orthorhombic Ag2HgSiSe3S (Pmn2_1, No. 31)
functional: r2SCAN+rVV10
modulus of rigidity: 13 GPa
modulus of elasticity in tension: 37 GPa

monoclinic Co12Al36Cl (Cm, No. 8), without spin polarization
functional: DFT-r2SCAN
D_calc: 4.10 g/cm^3
cohesive energy Ec: 4.15 eV/atom
DOS at the Fermi level: 0.229 per eV per atom

tetragonal Ni18MnO20 (I4/mmm, No. 139)
functional: r2SCAN+U
D_calc: 6.52 g/cm^3
E_compound − E_competing phases: 6 meV per atom

orthorhombic K2EuWO4(PO4) (Ibca, No. 73)
functional: DFT-r2SCAN
modulus of rigidity: 22 GPa
modulus of elasticity in tension: 59 GPa

inverse spinel Zn2SnO4 (P4_122, No. 91)
functional: r2SCAN+rVV10
atomic volume: 11.5 Å³ per atom

orthorhombic CaLaAlO4 (Cmcm, No. 63)
functional: DFT-r2SCAN
atomic volume: 12.1 Å³ per atom

tetragonal Zr2Co2In (P4/mbm, No. 127), (3 1 0) surface
functional: DFT-r2SCAN
γ_surf: 1.82 J/m^2

strontianite (SrCO3) (Pnma)
functional: DFT-HSE06
E_form: -2.37 eV/atom
experimental value: formation enthalpy = -290 kcal/mol (298 K)

monoclinic PbB2Se4 (P2_1/c, No. 14)
functional: DD-RSH-CAM with spin-orbit coupling
computed bandgap energy: 1.65 eV

tetragonal Ti3Te2 (I4/mmm, No. 139), (0 0 1) surface
functional: r2SCAN+D4
γ_surf: 0.17 J/m^2

cubic Nb6AlSn (Pm-3, No. 200), (2 0 1) surface
functional: DFT-r2SCAN
γ_surf: 2.06 J/m^2

trigonal MgZn2N2 (P-3m1, No. 164)
functional: DFT-r2SCAN
modulus of rigidity: 66 GPa
modulus of elasticity in tension: 172 GPa

monoclinic Zn3Te2S (Cc, No. 9)
functional: r2SCAN+rVV10
magnetic moment: 0.00 μB per atom

YTa3O9 (P21/m)
functional: DFT-r2SCAN
D_calc: 8.01 g/cm^3
E_compound − E_competing phases: 1 meV per atom
cohesive energy Ec: 7.43 eV/atom

monoclinic RhBiSb (P2_1/c, No. 14)
functional: DFT-r2SCAN
D_calc: 10.21 g/cm^3
E_compound − E_competing phases: -11 meV per atom
cohesive energy Ec: 3.80 eV/atom
DOS at the Fermi level: 0.09 per eV per atom

tetragonal Sr2GaO3Br (P4/nmm, No. 129), (1 0 0) surface, atoms: as cut
functional: DFT-r2SCAN
ionisation energy I at the semilocal level: 4.71 eV
CBM depth below vacuum (semi-local functional): 1.76 eV

SrCa15Bi32O64 (C2/m)
functional: r2SCAN+rVV10
magnetic moment: 0.00 μB per atom

monoclinic LiTaSiO5 (C2/c, No. 15)
functional: DFT-HSE06
computed bandgap energy: 5.45 eV

Zr5AgSb3 (P63/mcm)
functional: DFT-r2SCAN
E_form: -0.71 eV/atom

monoclinic Hf2CoGe2 (C2/m, No. 12), (2 0 -1) surface
functional: DFT-r2SCAN
energy of fluorine adsorption with the regularized-restored SCAN (r²SCAN) functional: -2.441 eV

Gd2Ti2O7 (Fd-3m)
functional: r2SCAN+U
modulus of rigidity: 107 GPa
modulus of elasticity in tension: 273 GPa

tetragonal SrGdBi (I4/mmm, No. 139)
functional: r2SCAN+rVV10
compression modulus: 40 GPa

cubic Al8Sb7P (F-43m, No. 216)
functional: DFT-HSE06
E_form: -0.31 eV/atom

ZrMoN (P4/nmm), (001) surface
functional: the study of adsorption in HSE06 (starting from r2SCAN's structures)
HSE06 adsorption energy of CO: -0.60 eV